First-principles data

compound; space group; system; method; result
ordered In0.25Al0.75N; Cm, No. 8; -; PBE0; "computed largest E_g near the Fermi energy 4.261 eV; computed occupied-unoccupied gap 4.261 eV"
VTaO4; I4_1md, No. 109; -; MACE-MPA-0 (machine-learned potential); V/N 11.6 Å^3/atom
Mg3B2O6; Pnnm; Hg substituting for B, 12.5% Hg; DFT-PBEsol; "net μ_spin per cell 1 μB; maximum local spin moment 0.429 μB"
cadmium selenate; Pmn2_1, No. 31; -; DFT-PBE; V/N 14.5 Å^3/atom